Simulation summary

crystal; space group; theory; formation energy [eV per atom]
RaCd₂Sb₂; Pnma; HSE06+D3; -0.60
LiFeAs; P4/nmm; DFT-r2SCAN; -0.49
Ba₂TiNb₄O₉; P4/mmm; DFT-r2SCAN; -2.89
ZnAl₂GeSb₄; I4̄2m; r²SCAN+rVV10; -0.12
CsTi₂SbO₆; R3; DFT-r2SCAN; -2.66
Ta2MoCN2; P3m1; DFT-PBEsol; -0.91
RbMn₄O₈; Cm; r²SCANh; -2.01
Ba4RuSi; P4/nmm; DFT-r2SCAN; -0.32